Cs2 F12 Ga3 K1 [R3̄m, #166]; r²SCAN; V/N 16.2 A^3/atom
Cs1 F7 Rh2 [C2/c, #15]; r²SCAN; V/N 14.8 A^3/atom
C3 S6 Ta6 Ti1 [C2/m, #12]; r²SCAN; V/N 15.5 A^3/atom
Mn13 Si3 [P4mm, #99]; r²SCAN; V/N 12.5 A^3/atom